Simulation summary

According to r2SCAN+rVV10 with HSE06 band edges, arsenic triselenide (010) on a SrAs(10-10) substrate has a band offset VBM(As2Se3) − VBM(SrAs) of -0.53 eV and a band offset CBM(As2Se3) − CBM(SrAs) of 0.86 eV.